First-principles data

* Hf1 S1 Se1 (#156), ordering with P3m1 symmetry, 50% of pairs unlike: MACE-MPA-0+D3(BJ) (machine-learned potential) atomic volume 23 Å3/atom